DFT results

Formula  System  Theory  Remark  Result
freestanding (001)-oriented tetragonal ZrO2 (P42/nmc) thin film with a thickness of 6 cation layers  indexed on a 3.6 × 3.6 × 5.2 Å cell, with 4 H2O taken up on each face per 26 Å² cell  one-shot HSE06 on r2SCAN+rVV10 orbitals and geometries  not checked against measurements; it may have no barrier to the lower form; some molecules are loosely bound and turn easily; sensitive to the arrangement of H; only metastable; the k-mesh can miss a band edge  ionization energy averaged over both surfaces 8.18 eV; depth of the conduction band minimum below the vacuum level, averaged over both faces 2.35 eV; calculated energy band gap (counting any surface states) 5.83 eV
Pca2_1 Hf0.5Zr0.5O2 (010) slab in vacuum (6 cation layers)  polar axis c, Hf and Zr in alternate planes, with 2 HF taken up on each face per 27 Å² cell  one-shot HSE06 on r2SCAN+rVV10 orbitals and geometries  this method missed its lab check; sensitive to the arrangement of H; the k-mesh can miss a band edge  mean bulk-based ionization potential (IP) of the top and bottom surfaces 8.68 eV
a free-standing (101) film of 6 cation layers cut from polar orthorhombic (Pca21) HfO2  polar axis c, with 1 × (F⁻ added on the positive face and O replaced by F on the negative face) per 36 Å² cell  one-shot HSE06 on r2SCAN+rVV10 orbitals and geometries  not checked against measurements; the k-mesh can miss a band edge  ionization energy at the positive polar face 7.87 eV; ionisation potential at the negatively polarised face 8.28 eV; electron affinity (EA) on the face with positive polarisation charge 2.39 eV; P− surface electron affinity 2.80 eV; calculated energy band gap (counting any surface states) 5.47 eV